Formula  Case  Functional  Remark  Result
Al(CH3)3 adsorbed on Al/Ni-terminated NiAl(110) precovered with 7.5 Cl per nm²  0.94 nm² cell  optB88-vdW//rev-vdW-DF2  the same calculation in rev-vdW-DF2 missed its lab check on clean surfaces  adsorption energy ΔE_ads (exothermic negative) -0.71 eV
adsorbate-free Si(100) with buckled Si-Si dimers in a p(2×2) arrangement  F atom (bonded to Si, and to Si of the surface) of intact adsorbed SiMe3F, adsorption density 0.85 nm⁻²  PBEsol ΔSCF on r2SCAN+rVV10 geometries  not checked against measurements; at best metastable, as a reacted form is lower  core-level F 1s binding-energy shift (relative to F bonded to Si in gaseous SiMe3F) 0.49 eV
adsorbate-free Ge(100) with buckled Ge-Ge dimers in a p(2×2) arrangement  C atom (bonded to 2 C and O) of intact adsorbed acetylacetone (enol), adsorption density 0.78 nm⁻²  HSE06 ΔSCF on r2SCAN+rVV10 geometries  less sure, as electrons probably drifted into a level that the hole pulls down  C 1s core ionization energy (relative to the vacuum level of the surface with no adsorbate, calibrated using one experimental peak) 290.37 eV
β-Ga2O3(010) prehydroxylated to 5.8 terminal and 5.8 bridging OH per nm² and then covered with 5.8 adsorbed HCl per nm²  removal of one surface atom as H2O(g), surface area of 1.37 nm² per cell  HSE06//r2SCAN+rVV10  not checked against measurements; a rebuilt layer, which a real surface needn't reach; an upper bound  removal energy at the easiest site found, with any ligands taken from the surface 0.59 eV